Simulation summary

Formula	Space group	Case	Method	Remark	Result
O6 Sn5	P21/c	thallium substitutional on tin (Tl_Sn) (site 1 of 3), doped with 10% thallium	r2SCAN+rVV10	-	lattice constant a 12.93 Å; lattice constant b 4.906 Å; lattice constant c 5.961 Å; mean distance from the doped site to its 6 nearest neighbours 2.252 Å; change in volume per atom -0.299 %
KLiRhF6	P312	(11-20) surface, 7.8 Å film	r2SCAN	-	surface energy 0.87 J/m²
Bi2 Sb4 Se4 Te5	Cm	2D slab, N = 2 layers	HSE06+D3(BJ)	doubtful	ionization potential 4.96 eV
BaZrF6	Cmme	(110) surface, 12.6 Å film	BEEF-vdW	doubtful: it includes the strain energy of another functional's geometry	surface energy 0.26 J/m²
As2 Mg1 Zr2	P4/mbm	-	PBEsol	-	density of states within about 0.2 eV of the Fermi level 0.543 states/eV per atom; shear modulus (Hill average) 52.28 GPa; Young's modulus (Hill average) 135.5 GPa; elastic constant C11 137.1 GPa; elastic constant C12 104.3 GPa; elastic constant C13 74.25 GPa
(11-20)-oriented Ca1 Ge1 Zn1 surface	P63/mmc	film thickness 4.2 Å	r2SCAN+SOC	doubtful: it includes the strain energy of another functional's geometry	surface energy 1.05 J/m²
(110)-oriented Al5 Cu1 Ir4 surface	P4/mmm	film thickness 8.4 Å	r2SCAN	-	density of states within about 0.2 eV of the Fermi level 0.378 states/eV per atom
(010)-oriented Mo3 Nb2 Ta1 surface	Cmmm	film thickness 6.9 Å	PBEsol	-	work function 4.74 eV
(110)-oriented C1 Ga1 V3 surface	Cmcm	film thickness 11.3 Å	r2SCAN+SOC	-	density of states within about 0.2 eV of the Fermi level 0.648 states/eV per atom
Ni2 Sc1 Si1	P63/mmc	neutral silicon self-interstitial (Si_i), 32 atoms/cell	r2SCAN	-	largest shift of a host atom 0.448 Å
SnTeS4	Pmn21	sheet, 4 layers	HSE06+D3(BJ)	-	calculated band gap 1.32 eV
Ti3C2Si	P63/mmc	Lu substituting for Ti (6-fold site), 1 in 24	r2SCAN	-	density of states within about 0.4 eV of the Fermi level 0.298 states/eV per atom
VMoCu10	C2/m	-	PBEsol	doubtful	reflectance at 589 nm 57.19 %; refractive index at 589 nm 4.201; extinction coefficient at 589 nm 3.493; refractive index at 193 nm 1.290; extinction coefficient at 193 nm 2.113
NbGaF6	Fm-3m	(001) surface, 4.5 Å film	LDA	-	electron affinity 4.56 eV
S4 Se2 Sn3	R3	-	rVV10	-	lowest optical phonon at the zone centre (negative if imaginary) 61.84 cm⁻¹
(110)-oriented As2 In1 K2 Li1 surface	Cmce	film thickness 4.9 Å	optPBE-vdW	-	calculated smallest direct gap 0.668 eV
Nb10 Ti1	C2/m	-	PBEsol	-	elastic Debye temperature 228.0 K
(10-10)-oriented N3 Y2 Zr1 surface	P-3m1	film thickness 8.7 Å	HSE06	-	calculated band gap 0.00 eV
F6 K2 U1	P-62m	calcium substitutional on potassium (Ca_K), doped with 16.7% calcium	r2SCAN-L	-	net spin moment of the cell 7 μB; largest spin moment on one atom 2.286 μB
(11-20)-oriented Ag1 Al3 Ni1 Pt1 surface	P3m1	film thickness 7.2 Å	r2SCAN	-	calculated band gap 0.00 eV
Mg3Si2	P4/mbm	Al substituting for Si, 1 in 16	HSE12s	-	density of states within about 0.4 eV of the Fermi level 0.235 states/eV per atom
Hf3ZrSe8	R-3m	-	HSE06+D3(BJ)	-	formation energy -1.53 eV per atom
(001)-oriented Ir2 Si1 Zr1 surface	Cmcm	film thickness 3.4 Å	r2SCAN	-	surface energy 3.20 J/m²
Ti6GaN	-	(11-20) film, about 12 Å thick (on the ordered crystal's own axes), with Hf for the outermost Ti	optB88-vdW	-	calculated band gap 0.00 eV
TiNb3Co8Al4	Pm-3m	-	PBEsol	-	net magnetic moment 0.44 μB per atom
Mo3 S4 Te4 W1	Cm	phosphorus substitutional on tellurium (P_Te) (site 4 of 4), 1/16 substitution	r2SCAN+D3(BJ)	-	lattice constant a 27.16 Å; lattice constant b 3.348 Å; lattice constant c 5.780 Å; mean distance from the doped site to its 3 nearest neighbours 2.425 Å; change in volume per atom -1.379 %
Al4 As2 In1 Sb3	Cm	-	HSE06	-	lattice constant a 14.11 Å; lattice constant b 4.271 Å; lattice constant c 10.48 Å; density 4.455 g/cm³; mean distance to the nearest neighbour 2.565 Å; β of the conventional cell 119.4 °
CsNa2TaS4	I-42m	-	HSE06	-	lattice constant a 7.271 Å; lattice constant c 9.086 Å; density 3.375 g/cm³; mean distance to the nearest neighbour 2.573 Å; shortest distance between two atoms 2.277 Å
Hf2ZrTiO8	P-42m	neutral F interstitial, 24-atom cell	r2SCAN	-	largest shift of a host atom 0.226 Å
CaZrFe4Si4	P4/mmm	neutral Zr-on-Fe antisite, 40-atom cell, from the pure elements	r2SCAN	doubtful: the cell isn't fully relaxed	formation energy 0.81 eV
C1 Ta1 W1	P-3m1	-	PBEsol	-	elastic constant C33 541.1 GPa; elastic constant C44 161.9 GPa; Poisson's ratio (Hill average) 0.264
AsSeCl	C2/m	-	EV93	-	mean electronic relative permittivity 7.192; long-wavelength refractive index (mean over directions) 2.682